Computed values

r²SCAN (VASP) predicts that substitutional Hf on the Si site at the (4,1) stacking fault on the (0001) plane in SiC [#186] (4H, Zhdanov sequence towards the Si face, q = 0) (remark: not checked against measurements) has a segregation energy (on the site nearest the fault plane, negative if bound, from the bulk's cubic site) of 0.205 eV and a segregation energy (on the lowest site near the fault, negative if bound, from the bulk's cubic site) of 0.009 eV.
r²SCAN gives Pb on Mo's site at the coherent twin boundary on (112) in Mo [Im-3m] (remark: not checked against measurements) a segregation energy (on the site nearest the fault plane, negative if bound) of -0.356 eV and a segregation energy (on the lowest site near the fault, negative if bound) of -0.360 eV.